Calculated properties

dissociation of adsorbed Ir(acac)(CO)2 into Ir(acac)(CO)* and CO* on iridium(211) bearing a NH precoverage of 7.7 nm⁻², 1.82 nm² cell, acac: acetylacetonate
functional: rev-vdW-DF2
remark: this method missed its lab check on clean surfaces' barriers; the barrier may be far too high, as the path may not begin at the reactant's lowest pose; the surface itself rearranges; the layer rearranges into a higher form than its reference, and a lower one may exist
ETS − E(gas-phase reactant): -1.49 eV
coverage-induced shift of the transition-state energy from its clean-surface value, both relative to the gas phase: 2.85 eV

reaction MoCp(CO)2(NO)* → MoCp(CO)2* + NO* on Mo(321) precovered with 10.8 H per nm², A = 1.67 nm²
functional: rev-vdW-DF2
remark: this method missed its lab check on clean surfaces' barriers; a lower path, on which other bonds change too, may exist
ETS − E(gas-phase reactant): -3.93 eV

reaction Ru(C6H6)(tmm)* → Ru(cyclo[CCHCHCHCHCH])(tmm)* + H* on Ru(0001) precovered with 3.1 tmm per nm², 1.59 nm² cell, tmm: trimethylenemethane
functional: RPBE//rev-vdW-DF2
remark: the barrier may be too high, as the path starts above the reactants' lowest state
ETS − E(gas-phase reactant): 3.86 eV

elementary step N2H4* → NH2NH* + H* on CH2CHCH2-covered Rh(211) with 2.8 preadsorbed CH2CHCH2 per nm², 1.07 nm² cell
functional: rev-vdW-DF2
remark: this method missed its lab check on clean surfaces' barriers; any barrier to entering the layer is left out
ETS − E(gas-phase reactant): -0.57 eV